Computed values

SnNbS₂ in P2₁/c, #14 by r²SCAN+rVV10 => heat of formation -0.94 eV per atom
Rh₅Ge₃ in R3̄m, #166, (0001) surface plane by DFT (r2SCAN) => γ_surf 1.63 J m⁻²
TaGa₂Al in P4/mmm, #123 by DFT (r2SCAN) => ρ 9.21 g/cc, energy relative to competing phases 240 meV per atom, crystal binding energy relative to isolated atoms 4.36 eV per atom, density of states at the Fermi level 0.51 per eV per atom
BaCa₂Br₆ in P3̄1m, #162 by r²SCAN0 => heat of formation -2.47 eV per atom
NiCoTe4 in P2/m by DFT (r2SCAN) => ρ 7.62 g/cc, energy relative to competing phases 43 meV per atom, crystal binding energy relative to isolated atoms 3.24 eV per atom, density of states at the Fermi level 0.43 per eV per atom
Sr₄Bi₂Te in I4̄2d, #122 by hybrid DFT (HSE06) => calculated electronic band gap 1.53 eV
NiSiP in P2₁3, #198 by DFT (r2SCAN) => ρ 4.67 g/cc, energy relative to competing phases 267 meV per atom, crystal binding energy relative to isolated atoms 4.37 eV per atom, density of states at the Fermi level 0.59 per eV per atom
RuO2 in Pnma, (101) surface by r²SCAN+rVV10 => work function Φ 5.58 eV [observed: RuO2 (P42/mnm): work function = 4.9 eV]